LaP6Pt4 (space group C2/c)
functional: r2SCAN
(ρλ)_max (worst transport axis): 47.1 ×10⁻¹⁶ Ω m²

Ag2CaMg4 (space group Cmmm)
functional: r2SCAN
(ρλ)_max (worst transport axis): 13.1 ×10⁻¹⁶ Ω m²

HfS8Ti4 (space group R-3m)
functional: r2SCAN
(ρλ)_max (worst transport axis): 41.0 ×10⁻¹⁶ Ω m²
spin polarization P of the electric current: -27 %

InSb2Ti6 (space group P-62m)
functional: r2SCAN
(ρλ)_max (worst transport axis): 71.4 ×10⁻¹⁶ Ω m²

FeMoNb4 (space group P4/mmm)
functional: r2SCAN
(ρλ)_max (worst transport axis): 20.8 ×10⁻¹⁶ Ω m²

CCr2Pd2 (space group R-3m)
functional: r2SCAN
(ρλ)_max (worst transport axis): 41.6 ×10⁻¹⁶ Ω m²

CrMnRu2 (space group Amm2)
functional: r2SCAN
(ρλ)_max (worst transport axis): 30.7 ×10⁻¹⁶ Ω m²

La2Sc2Ga2O (space group I4/mmm)
functional: r2SCAN
(ρλ)_max (worst transport axis): 62.3 ×10⁻¹⁶ Ω m²

Y3Co8Ga (space group R3m)
functional: r2SCAN
(ρλ)_max (worst transport axis): 20.5 ×10⁻¹⁶ Ω m²
spin polarization P of the electric current: 46 %

MnPt2Sc (space group Pmmm)
functional: r2SCAN
(ρλ)_max (worst transport axis): 36.0 ×10⁻¹⁶ Ω m²

FeMnNi14 (space group P4/mmm)
functional: r2SCAN
(ρλ)_max (worst transport axis): 8.50 ×10⁻¹⁶ Ω m²
spin polarization P of the electric current: 71 %

Ni8Sc3Sn (space group P3m1)
functional: r2SCAN
(ρλ)_max (worst transport axis): 31.8 ×10⁻¹⁶ Ω m²

LaIr2SnSb (space group P4/nmm)
functional: r2SCAN
(ρλ)_max (worst transport axis): 36.9 ×10⁻¹⁶ Ω m²

CoNi9Sb2 (space group P4/mmm)
functional: r2SCAN
(ρλ)_max (worst transport axis): 24.6 ×10⁻¹⁶ Ω m²
spin polarization P of the electric current: 22 %

Cu2In2Mg (space group P-3m1)
functional: r2SCAN
(ρλ)_max (worst transport axis): 18.5 ×10⁻¹⁶ Ω m²

Sc4AgAl3 (space group I4/mmm)
functional: r2SCAN
(ρλ)_max (worst transport axis): 18.9 ×10⁻¹⁶ Ω m²

Ni5P4 (space group P63mc)
functional: r2SCAN
(ρλ)_max (worst transport axis): 31.8 ×10⁻¹⁶ Ω m²

N3Y4Zn (space group P6_3/mmc)
functional: r2SCAN
(ρλ)_max (worst transport axis): 170 ×10⁻¹⁶ Ω m²
spin polarization P of the electric current: 3 %

Mg3Pt2 (space group C2/m)
functional: r2SCAN
(ρλ)_max (worst transport axis): 14.9 ×10⁻¹⁶ Ω m²

ScNiGa2 (space group Cmcm)
functional: r2SCAN
(ρλ)_max (worst transport axis): 21.1 ×10⁻¹⁶ Ω m²

Au3ScY2 (space group P4/mmm)
functional: r2SCAN
(ρλ)_max (worst transport axis): 17.4 ×10⁻¹⁶ Ω m²

La6SbSn (space group P4/mmm)
functional: r2SCAN
(ρλ)_max (worst transport axis): 14.1 ×10⁻¹⁶ Ω m²

BaMgRhZn2 (space group P4/mmm)
functional: r2SCAN
(ρλ)_max (worst transport axis): 17.3 ×10⁻¹⁶ Ω m²

Al3CuTi2 (space group R-3m)
functional: r2SCAN
(ρλ)_max (worst transport axis): 19.5 ×10⁻¹⁶ Ω m²
spin polarization P of the electric current: -41 %